According to r2SCAN on HSE06 geometries, a vacancy of O next to interstitial H in hexagonal La2O3 [P-3m1] (charge -3, spin 1, on the O site with 4 La at a mean 2.39 Å, about C3v symmetry, nucleus: H with 4 La at 2.28 to 2.38 Å, part of the defect, 2.28 Å from the atom with the most spin) (remark: not fully relaxed) has a ¹H isotropic hyperfine coupling constant of 0.29 MHz, an axial component b of the ¹H hyperfine tensor (with A∥ = a + 2b) of -0.66 MHz and a spin density integrated over the atom's Voronoi cell of 0.034 electrons.
According to DD-PBE0 on HSE06 geometries, a nearest-neighbor Y<sub>Al</sub>–H<sub>i</sub> pair in alpha-Al<sub>2</sub>O<sub>3</sub> [R-3c] (charge 0, spin 1/2, about C1 symmetry, nucleus: H with 2 Al at 1.91 to 2.00 Å and 6 O at 2.00 to 2.11 Å, part of the defect and with the most spin) (remark: this charge is never the stable one) has a ¹H isotropic hyperfine coupling constant of 1433 MHz, an axial component b of the ¹H hyperfine tensor (with A∥ = a + 2b) of 7.43 MHz and a spin density integrated over the atom's Voronoi cell of 0.670 electrons.
At the PBEsol on HSE06 geometries level, interstitial F next to interstitial H in bixbyite In2O3 [Ia-3] (charge +1, spin 1/2, about C1 symmetry, nucleus: H with 1 O at 0.98 Å, part of the defect, 7.64 Å from the atom with the most spin) (remark: the defect's images may have set the spin's place) shows a ¹H isotropic hyperfine coupling constant of -0.03 MHz, an axial component b of the ¹H hyperfine tensor (with A∥ = a + 2b) of 0.39 MHz and a spin density integrated over the atom's Voronoi cell of 0.000 electrons.
According to r2SCAN on HSE06 geometries, Ga on As's site next to interstitial H in zinc-blende GaAs [F-43m] (charge 0, spin 1/2, about Cs symmetry, nucleus: H with 2 Ga at 1.66 to 1.69 Å, part of the defect, 1.69 Å from the atom with the most spin) has a ¹H isotropic hyperfine coupling constant of -6.57 MHz, an axial component b of the ¹H hyperfine tensor (with A∥ = a + 2b) of 3.55 MHz and a spin density integrated over the atom's Voronoi cell of 0.042 electrons.
At the PBEsol on HSE06 geometries level, a nearest-neighbor F<sub>O</sub>–H<sub>i</sub> pair in HfSiO<sub>4</sub> [I4<sub>1</sub>/amd] (charge +1, spin 1/2, about C1 symmetry, nucleus: H with 2 O at 1.82 to 2.06 Å, 1 Si at 1.98 Å and 1 F at 2.01 Å, part of the defect and with the most spin) (remark: this charge is never the stable one) shows a ¹H isotropic hyperfine coupling constant of 1082 MHz, an axial component b of the ¹H hyperfine tensor (with A∥ = a + 2b) of 4.76 MHz and a spin density integrated over the atom's Voronoi cell of 0.580 electrons.
According to DD-PBE0 on HSE06 geometries, a nearest-neighbor Ti<sub>Mg</sub>–H<sub>i</sub> pair in MgO (charge 0, spin 1/2, about Cs symmetry, nucleus: H with 1 Ti at 1.62 Å and 3 Mg at 1.84 to 1.88 Å, part of the defect, 1.62 Å from the atom with the most spin) has a ¹H isotropic hyperfine coupling constant of -61.5 MHz, an axial component b of the ¹H hyperfine tensor (with A∥ = a + 2b) of 15.1 MHz and a spin density integrated over the atom's Voronoi cell of 0.006 electrons.
At the r2SCAN on HSE06 geometries level, a nearest-neighbor Al<sub>Y</sub>–H<sub>i</sub> pair in C-type Y<sub>2</sub>O<sub>3</sub> (charge 0, spin 1/2, on the Y site with 6 O at a mean 2.28 Å, about C1 symmetry, nucleus: H with 1 O at 1.90 Å and 4 Y at 2.27 to 2.70 Å, part of the defect and with the most spin) (remark: this charge is never the stable one) shows a ¹H isotropic hyperfine coupling constant of 968 MHz, an axial component b of the ¹H hyperfine tensor (with A∥ = a + 2b) of -1.94 MHz and a spin density integrated over the atom's Voronoi cell of 0.528 electrons.
At the r2SCAN on HSE06 geometries level, a nearest-neighbor Ta<sub>Hf</sub>–H<sub>i</sub> pair in HfO<sub>2</sub> [Pca2<sub>1</sub>] (charge -1, spin 1/2, about C1 symmetry, nucleus: H with 1 Ta at 1.82 Å and 2 Hf at 2.02 to 2.44 Å, part of the defect, 1.82 Å from the atom with the most spin) (remark: the electron may be partly the host's own) shows a ¹H isotropic hyperfine coupling constant of -23.6 MHz, an axial component b of the ¹H hyperfine tensor (with A∥ = a + 2b) of 7.49 MHz and a spin density integrated over the atom's Voronoi cell of 0.047 electrons.